Calculations on an O atom (bonded to 2 In and 2 Zn; 3.17 Å from the defect) at interstitial H (charge +1; as a hydroxyl; nearest metals Ga at 2.5 Å, In at 2.7 Å, In at 2.8 Å, Ga at 3.1 Å and In at 3.1 Å) in amorphous InGaZnO4 with r²SCAN (remark: not checked against measurements; a learned potential made the glass; without the cell's charged background, about 0.2 eV higher per unit of positive charge; with the core hole its sign may differ) yield an initial-state O 1s binding-energy shift (relative to its element's mean in the defect-free film) of 0.48 eV and an initial-state O 1s binding-energy shift (relative to the same atom without the defect) of 0.08 eV.
With r²SCAN, we obtain for an O atom (bonded to 2 Ga and 1 Zn; 3.13 Å from the defect) at an O vacancy holding one H (charge +1; as H on metal; the missing O was bonded to 2 Ga and 1 Zn; nearest metals Ga at 1.8 Å, Zn at 2.2 Å, Ga at 2.8 Å, Ga at 3.1 Å and Ga at 3.3 Å) in amorphous oxide of Ga and Zn in the atomic ratio 2:1 (remark: not checked against measurements; a learned potential made the glass; without the cell's charged background, about 0.2 eV higher per unit of positive charge; with the core hole its sign may differ) an initial-state O 1s binding-energy shift (relative to its element's mean in the defect-free film) of 0.21 eV and an initial-state O 1s binding-energy shift (relative to the same atom without the defect) of -0.03 eV.
Calculations on an O atom (bonded to 1 Ga and 2 Zn; 3.88 Å from the defect) at an O vacancy holding one H (charge +1; as H on metal; the missing O was bonded to 2 In and 2 Zn; nearest metals Zn at 1.9 Å, In at 2.1 Å, In at 2.5 Å, Zn at 3.0 Å and Ga at 3.4 Å) in amorphous In-Ga-Zn oxide (In:Ga:Zn = 1:1:2) with r²SCAN (remark: not checked against measurements; a learned potential made the glass; without the cell's charged background, about 0.2 eV higher per unit of positive charge; with the core hole its sign may differ) yield an initial-state O 1s binding-energy shift (relative to its element's mean in the defect-free film) of -0.30 eV and an initial-state O 1s binding-energy shift (relative to the same atom without the defect) of 0.10 eV.
With r²SCAN, we obtain for an O atom (bonded to 2 Ga and 1 Zn; 3.56 Å from the defect) at interstitial H (charge -1; as a hydroxyl; nearest metals Ga at 2.5 Å, Zn at 2.6 Å, Zn at 2.6 Å, In at 2.6 Å and Zn at 2.7 Å) in amorphous 1:1:4 indium-gallium-zinc oxide (remark: not checked against measurements; a learned potential made the glass; it may ionize in a larger cell; metals trap two of the electrons, and in HSE06 such forms are almost never as stable as charge +1; without the cell's charged background, about 0.2 eV higher per unit of positive charge; with the core hole its sign may differ) an initial-state O 1s binding-energy shift (relative to its element's mean in the defect-free film) of 0.12 eV and an initial-state O 1s binding-energy shift (relative to the same atom without the defect) of -0.11 eV.
Calculations on an O atom (bonded to 1 In, 1 Ga and 1 Zn; 3.41 Å from the defect) at interstitial H (charge +1; as a hydroxyl; nearest metals Ga at 2.2 Å, Ga at 2.5 Å, Ga at 2.7 Å, In at 2.8 Å and Ga at 3.3 Å) in amorphous In-Ga-Zn oxide (In:Ga:Zn = 2:2:1) with r²SCAN (remark: not checked against measurements; a learned potential made the glass; without the cell's charged background, about 0.2 eV higher per unit of positive charge; with the core hole its sign may differ) yield an initial-state O 1s binding-energy shift (relative to its element's mean in the defect-free film) of -0.21 eV and an initial-state O 1s binding-energy shift (relative to the same atom without the defect) of 0.20 eV.
Calculations on an O atom (bonded to 2 In and 2 Zn; 2.66 Å from the defect) at an O vacancy (charge 0; the missing O was bonded to 1 In and 3 Zn; nearest metals In at 1.2 Å, Zn at 2.0 Å, Zn at 2.4 Å, Zn at 2.8 Å and Zn at 3.3 Å) in amorphous 3:1:1 indium-gallium-zinc oxide with r²SCAN (remark: not checked against measurements; a learned potential made the glass; with the core hole its sign may differ) yield an initial-state O 1s binding-energy shift (relative to its element's mean in the defect-free film) of -0.09 eV and an initial-state O 1s binding-energy shift (relative to the same atom without the defect) of 0.10 eV.
With r²SCAN, we obtain for an O atom (bonded to 3 In and 1 Ga; 3.39 Å from the defect) at an O vacancy holding two H (charge 0; as two H on metals; the missing O was bonded to 4 In; nearest metals In at 2.1 Å, In at 2.2 Å, In at 2.6 Å, In at 2.6 Å and In at 3.5 Å) in amorphous oxide of In and Ga in the atomic ratio 2:1 (remark: not checked against measurements; a learned potential made the glass; with the core hole its sign may differ) an initial-state O 1s binding-energy shift (relative to its element's mean in the defect-free film) of 0.30 eV and an initial-state O 1s binding-energy shift (relative to the same atom without the defect) of 0.43 eV.
With r²SCAN, we obtain for an O atom (bonded to 2 In and 1 Ga; 2.95 Å from the defect) at an O vacancy (charge 0; the missing O was bonded to 2 In and 1 Ga; nearest metals Ga at 1.5 Å, In at 1.7 Å, In at 2.7 Å, Ga at 3.1 Å and Ga at 3.2 Å) in amorphous oxide of In and Ga in the atomic ratio 1:1 (remark: not checked against measurements; a learned potential made the glass; with the core hole its sign may differ) an initial-state O 1s binding-energy shift (relative to its element's mean in the defect-free film) of -0.06 eV and an initial-state O 1s binding-energy shift (relative to the same atom without the defect) of 0.17 eV.
Calculations on an O atom (bonded to 1 In and 2 Ga; 2.76 Å from the defect) at interstitial H (charge -1; as a hydroxyl; nearest metals Ga at 2.2 Å, Zn at 2.2 Å, Ga at 2.5 Å, Zn at 2.6 Å and In at 3.1 Å) in amorphous 4:2:3 indium-gallium-zinc oxide with r²SCAN (remark: not checked against measurements; a learned potential made the glass; metals trap two of the electrons, and in HSE06 such forms are almost never as stable as charge +1; includes a lasting rearrangement of the glass; without the cell's charged background, about 0.2 eV higher per unit of positive charge; with the core hole its sign may differ) yield an initial-state O 1s binding-energy shift (relative to its element's mean in the defect-free film) of 0.40 eV and an initial-state O 1s binding-energy shift (relative to the same atom without the defect) of 0.12 eV.
Calculations on an O atom (bonded to 2 In and 1 Zn; 3.30 Å from the defect) at an O vacancy holding one H (charge -1; as H on metal; the missing O was bonded to 4 In; nearest metals In at 1.9 Å, In at 2.4 Å, In at 2.7 Å, In at 2.9 Å and In at 3.5 Å) in amorphous 2:1:1 indium-gallium-zinc oxide with r²SCAN (remark: not checked against measurements; a learned potential made the glass; it may ionize in a larger cell; metals trap two of the electrons, and in HSE06 such forms are almost never as stable as charge +1; without the cell's charged background, about 0.2 eV higher per unit of positive charge; with the core hole its sign may differ) yield an initial-state O 1s binding-energy shift (relative to its element's mean in the defect-free film) of 0.02 eV and an initial-state O 1s binding-energy shift (relative to the same atom without the defect) of -0.01 eV.
With r²SCAN, we obtain for an O atom (bonded to 4 Zn; 3.43 Å from the defect) (the higher in shift of 2 such) at an O vacancy (charge +2; the missing O was bonded to 4 Zn; nearest metals Zn at 1.9 Å, Zn at 2.0 Å, Zn at 2.1 Å, Zn at 2.5 Å and Zn at 2.9 Å) in amorphous oxide of In and Zn in the atomic ratio 1:5 (remark: not checked against measurements; a learned potential made the glass; without the cell's charged background, about 0.2 eV higher per unit of positive charge; with the core hole its sign may differ) an initial-state O 1s binding-energy shift (relative to its element's mean in the defect-free film) of 0.43 eV and an initial-state O 1s binding-energy shift (relative to the same atom without the defect) of 0.18 eV.
Calculations on an O atom (neighbours Ga at 1.90 Å (which has 4 O), In at 2.10 Å (5 O), In at 2.22 Å (5 O), In at 2.32 Å (6 O); 2.71 Å from the defect) at an O vacancy holding one H (charge +1; as H on metal; the missing O was bonded to 3 In; nearest metals In at 2.1 Å, In at 2.3 Å, In at 2.4 Å, In at 2.9 Å and Zn at 3.2 Å) in amorphous 10:1:1 indium-gallium-zinc oxide with r²SCAN (remark: not checked against measurements; a learned potential made the glass; without the cell's charged background, about 0.2 eV higher per unit of positive charge; with the core hole its sign may differ) yield an initial-state O 1s binding-energy shift (relative to its element's mean in the defect-free film) of 0.85 eV and an initial-state O 1s binding-energy shift (relative to the same atom without the defect) of 0.38 eV.
With r²SCAN, we obtain for an O atom (bonded to 2 In and 2 Zn; 2.47 Å from the defect) at an O vacancy holding two H (charge 0; as two H on metals; the missing O was bonded to 3 In and 1 Ga; nearest metals Ga at 1.9 Å, In at 2.3 Å, In at 2.6 Å, In at 2.6 Å and Ga at 3.3 Å) in amorphous 2:1:2 indium-gallium-zinc oxide (remark: not checked against measurements; a learned potential made the glass; with the core hole its sign may differ) an initial-state O 1s binding-energy shift (relative to its element's mean in the defect-free film) of -0.31 eV and an initial-state O 1s binding-energy shift (relative to the same atom without the defect) of -0.11 eV.
Calculations on an O atom (bonded to 2 Ga and 1 Zn; 2.49 Å from the defect) at an O vacancy (charge 0; the missing O was bonded to 3 In and 1 Ga; nearest metals In at 1.4 Å, Ga at 2.1 Å, In at 2.3 Å, In at 2.6 Å and Zn at 3.3 Å) in amorphous In-Ga-Zn oxide (In:Ga:Zn = 3:2:1) with r²SCAN (remark: not checked against measurements; a learned potential made the glass; it may ionize in a larger cell; with the core hole its sign may differ) yield an initial-state O 1s binding-energy shift (relative to its element's mean in the defect-free film) of -0.01 eV and an initial-state O 1s binding-energy shift (relative to the same atom without the defect) of 0.36 eV.
With r²SCAN, we obtain for an O atom (neighbours Zn at 1.96 Å (which has 4 O), In at 2.17 Å (6 O), In at 2.20 Å (6 O), In at 2.22 Å (6 O)) in amorphous In-Ga-Zn oxide (In:Ga:Zn = 2:1:3) (defect-free, quenched sample 1) (remark: not checked against measurements; a learned potential made the glass) an initial-state O 1s binding-energy shift (relative to its element's mean in the defect-free film) of 0.27 eV.
Calculations on an O atom (bonded to 2 In and 2 Zn; 3.46 Å from the defect) at interstitial H (charge -1; as a hydroxyl; nearest metals Zn at 2.0 Å, Zn at 2.2 Å, Zn at 2.6 Å, In at 2.6 Å and Zn at 2.7 Å) in amorphous In-Zn oxide (In:Zn = 1:3) with r²SCAN (remark: not checked against measurements; a learned potential made the glass; it may ionize in a larger cell; metals trap two of the electrons, and in HSE06 such forms are almost never as stable as charge +1; without the cell's charged background, about 0.2 eV higher per unit of positive charge; with the core hole its sign may differ) yield an initial-state O 1s binding-energy shift (relative to its element's mean in the defect-free film) of -0.03 eV and an initial-state O 1s binding-energy shift (relative to the same atom without the defect) of -0.17 eV.
With r²SCAN, we obtain for an O atom (bonded to 2 In and 1 Ga; 2.89 Å from the defect) at an O vacancy holding one H (charge +1; as H on metal; the missing O was bonded to 1 In, 1 Ga and 1 Zn; nearest metals Ga at 1.7 Å, Zn at 1.9 Å, In at 2.9 Å, Zn at 3.5 Å and Ga at 3.5 Å) in amorphous 1:2:1 indium-gallium-zinc oxide (remark: not checked against measurements; a learned potential made the glass; includes a lasting rearrangement of the glass; without the cell's charged background, about 0.2 eV higher per unit of positive charge; with the core hole its sign may differ) an initial-state O 1s binding-energy shift (relative to its element's mean in the defect-free film) of 0.06 eV and an initial-state O 1s binding-energy shift (relative to the same atom without the defect) of 0.14 eV.
Calculations on an O atom (bonded to 3 Ga; 3.82 Å from the defect) at interstitial H (charge +1; as a hydroxyl; nearest metals Ga at 2.3 Å, Ga at 2.4 Å, Ga at 2.5 Å, Ga at 2.7 Å and Ga at 3.1 Å) in amorphous Ga2O3 with r²SCAN (remark: not checked against measurements; a learned potential made the glass; without the cell's charged background, about 0.2 eV higher per unit of positive charge; with the core hole its sign may differ) yield an initial-state O 1s binding-energy shift (relative to its element's mean in the defect-free film) of -0.19 eV and an initial-state O 1s binding-energy shift (relative to the same atom without the defect) of 0.06 eV.
Calculations on an O atom (bonded to 2 Ga and 1 Zn; 3.44 Å from the defect) at an O vacancy holding two H (charge 0; as two H on metals; the missing O was bonded to 3 Ga; nearest metals Ga at 1.8 Å, Ga at 2.0 Å, Ga at 2.4 Å, Ga at 2.8 Å and Zn at 3.2 Å) in amorphous 1:4:1 indium-gallium-zinc oxide with r²SCAN (remark: not checked against measurements; a learned potential made the glass; with the core hole its sign may differ) yield an initial-state O 1s binding-energy shift (relative to its element's mean in the defect-free film) of -0.42 eV and an initial-state O 1s binding-energy shift (relative to the same atom without the defect) of -0.05 eV.
Calculations on an O atom (bonded to 4 In; 2.91 Å from the defect) at an O vacancy (charge +2; the missing O was bonded to 3 In and 1 Zn; nearest metals In at 2.1 Å, In at 2.2 Å, Zn at 2.3 Å, In at 2.7 Å and Zn at 3.2 Å) in amorphous oxide of In and Zn in the atomic ratio 2:1 with r²SCAN (remark: not checked against measurements; a learned potential made the glass; includes a lasting rearrangement of the glass; without the cell's charged background, about 0.2 eV higher per unit of positive charge; with the core hole its sign may differ) yield an initial-state O 1s binding-energy shift (relative to its element's mean in the defect-free film) of -0.03 eV and an initial-state O 1s binding-energy shift (relative to the same atom without the defect) of -0.04 eV.
With r²SCAN, we obtain for an O atom (bonded to 2 Ga and 1 Zn; 3.13 Å from the defect) at an O vacancy holding one H (charge -1; as H on metal; the missing O was bonded to 1 Ga and 3 Zn; nearest metals Ga at 1.7 Å, Zn at 2.0 Å, Zn at 2.7 Å, Zn at 3.1 Å and Zn at 3.2 Å) in amorphous 1:3:6 indium-gallium-zinc oxide (remark: not checked against measurements; a learned potential made the glass; it may ionize in a larger cell; metals trap two of the electrons, and in HSE06 such forms are almost never as stable as charge +1; without the cell's charged background, about 0.2 eV higher per unit of positive charge; with the core hole its sign may differ) an initial-state O 1s binding-energy shift (relative to its element's mean in the defect-free film) of 0.13 eV and an initial-state O 1s binding-energy shift (relative to the same atom without the defect) of 0.12 eV.
With r²SCAN, we obtain for an O atom (bonded to 1 In and 2 Zn; 3.86 Å from the defect) at interstitial H (charge -1; as H on metal; nearest metals In at 1.8 Å, Ga at 2.2 Å, Zn at 2.3 Å, In at 3.1 Å and In at 3.3 Å) in amorphous 3:1:2 indium-gallium-zinc oxide (remark: not checked against measurements; a learned potential made the glass; usually not the lowest form at this charge; without the cell's charged background, about 0.2 eV higher per unit of positive charge; with the core hole its sign may differ) an initial-state O 1s binding-energy shift (relative to its element's mean in the defect-free film) of -0.49 eV and an initial-state O 1s binding-energy shift (relative to the same atom without the defect) of -0.04 eV.
Calculations on an O atom (bonded to 4 In; 2.76 Å from the defect) at an O vacancy holding one H (charge +1; as H on metal; the missing O was bonded to 4 In; nearest metals In at 2.0 Å, In at 2.5 Å, In at 2.6 Å, In at 3.0 Å and In at 3.7 Å) in amorphous In<sub>2</sub>O<sub>3</sub> with r²SCAN (remark: not checked against measurements; a learned potential made the glass; without the cell's charged background, about 0.2 eV higher per unit of positive charge; with the core hole its sign may differ) yield an initial-state O 1s binding-energy shift (relative to its element's mean in the defect-free film) of 0.66 eV and an initial-state O 1s binding-energy shift (relative to the same atom without the defect) of 0.15 eV.
Calculations on an O atom (bonded to 2 In and 1 Ga; 3.84 Å from the defect) at an O vacancy holding one H (charge -1; as H on metal; the missing O was bonded to 2 In, 1 Ga and 1 Zn; nearest metals Zn at 1.8 Å, In at 1.8 Å, Zn at 2.5 Å, In at 2.7 Å and In at 3.5 Å) in amorphous In-Ga-Zn oxide (In:Ga:Zn = 4:1:1) with r²SCAN (remark: not checked against measurements; a learned potential made the glass; it may ionize in a larger cell; metals trap two of the electrons, and in HSE06 such forms are almost never as stable as charge +1; without the cell's charged background, about 0.2 eV higher per unit of positive charge; with the core hole its sign may differ) yield an initial-state O 1s binding-energy shift (relative to its element's mean in the defect-free film) of 0.10 eV and an initial-state O 1s binding-energy shift (relative to the same atom without the defect) of 0.14 eV.